First-principles data

## Lu2SeS2 (space group No. 71)
r2SCAN+rVV10 results
conduction-band effective mass: 0.39 m_e

## Rb2SiSe3 (space group C2/m)
r2SCAN+rVV10 results
conduction-band effective mass: 0.91 m_e

## Ru4O3F9 (space group P1)
DFT-r2SCAN results
conduction-band effective mass: 7.40 m_e

## Na2SrHgSb2 (space group Pmc21)
r2SCAN+rVV10 results
conduction-band effective mass: 0.07 m_e

## Tl4As2O7 (space group No. 164)
DFT-r2SCAN results
conduction-band effective mass: 0.46 m_e

## Li2HgHfF8 (space group No. 82)
DFT-r2SCAN results
conduction-band effective mass: 0.97 m_e

## CsTlPaCl6 (space group No. 163)
r2SCAN+rVV10 results
conduction-band effective mass: 8.70 m_e

## LiCrP2O7 (space group No. 4)
r2SCAN+U results
conduction-band effective mass: 2.40 m_e